Computed values

According to r2SCAN meta-GGA, the (11-20) face of Ti₃Ru₄Si (R-3m, rhombohedral) has a surface formation energy of 2.78 J m-2.

At the r2SCAN meta-GGA level, the (010) face of MnPdO₄ (Cmmm, orthorhombic) shows a surface formation energy of 1.23 J m-2.

According to r2SCAN+rVV10, the (001) face of Ca₂VN₃ (C2/c, monoclinic) has a surface formation energy of 1.37 J m-2.

At the r2SCAN+rVV10 level, the (021) face of Ca₃Ni₂Sn₇ (Cmmm, orthorhombic) (no spin) shows a surface formation energy of 0.82 J m-2.